Formula	Symmetry	Method	Result
BiInMg6	P4/mmm, no. 123	r2SCAN meta-GGA	In 5s orbital occupancy per atom 1.7; mean energy of the filled indium 5s states measured from the Fermi level -5.70 eV; In 5p orbital occupancy per atom 3.7; mean energy of the filled indium 5p states measured from the Fermi level -2.49 eV; Bi 6s orbital occupancy per atom 1.9; mean energy of the filled bismuth 6s states measured from the Fermi level -11.48 eV
Ba3CoSn2O9	P-3m1	r²SCAN+U shifted to the HSE06 gap	static index of refraction (electronic only) 2.45; clamped-ion dielectric permittivity ε(∞) 5.99; refractive index at 589 nm 2.79; birefringence in the long-wavelength limit 0.059; optical birefringence at 589 nm 0.996; photon energy hν at the 1 per micron onset of direct absorption 1.73 eV
Na3RuCl7	Cm	r²SCAN+rVV10	electron DOS effective mass 4.9 m_0; effective density of states in the conduction band at 300 K 2.7e+20 cm⁻³; spacing of the two lowest conduction bands in the spin channel of the CBM 0.06 eV; mh* 5.8 m_0; DOS effective mass m*_DOS (holes) 4.8 m_0; effective density of states at the valence band edge at 300 K 2.6e+20 cm⁻³
HfYb2H8	Imm2, no. 44	r2SCAN meta-GGA	Bader partial charge averaged over Yb sites 1.52 e; Bader partial charge averaged over Hf sites 2.01 e; Bader partial charge averaged over H sites -0.63 e
Ni2LaCa2	C2/c, no. 15	r2SCAN meta-GGA	unscreened plasma energy of the conduction electrons 2.11 eV; minimum unscreened plasma energy over polarizations 1.99 eV; ħω of the lowest plasmon 10.33 eV; quasi-static Q_LSPR (−ε1/ε2) at 633 nm 0.28; solar energy absorption of an opaque layer 43 %; visible light transmittance of a 10 nm film 31 %
PdRh3B2	Pm, no. 6	r2SCAN meta-GGA	unscreened plasma energy of the conduction electrons 4.11 eV; minimum unscreened plasma energy over polarizations 3.59 eV; ħω of the lowest plasmon 20.50 eV; quasi-static Q_LSPR (−ε1/ε2) at 633 nm 0.22; solar energy absorption of an opaque layer 40 %; visible light transmittance of a 10 nm film 27 %
Al4Ni15Sc	P4/mmm, no. 123	r2SCAN meta-GGA	intraband plasma frequency 3.32 eV; root-mean-square Fermi velocity 2.97 ×10⁵ m/s; ρλ 15.5 ×10⁻¹⁶ Ω m²; ωp,min 2.51 eV; maximum plasma frequency 3.66 eV; electrical resistivity times electron mean free path (ρ·λ) for transport along the best axis 12.9 ×10⁻¹⁶ Ω m²
Cu3Pd4Cr	P4/mmm, no. 123	r2SCAN meta-GGA	density of electronic states at εF 0.48 per eV per atom
Pd4RhLa2Sb3	P-4m2, no. 115	r2SCAN meta-GGA	400–700 nm absorption cross section per volume of a sphere in water in the small-particle limit 20 μm²/μm³; 700–1350 nm absorption cross section per volume of a sphere in water in the small-particle limit 7.3 μm²/μm³
NpBiO4	P4/mmm, no. 123	r2SCAN meta-GGA	Np-projected spin moment magnitude from a calculation with spin-orbit coupling 1.84 Bohr magnetons; net spin moment with SOC 1.88 μB per formula unit
Sr2Rh4SbAs3	P-4m2	r2SCAN meta-GGA	formation energy -0.79 eV atom⁻¹
In3Pd4	R-3, no. 148	r2SCAN meta-GGA	minimum Pd–In interatomic distance 2.73 Å; distance between nearest palladium atoms 2.80 Å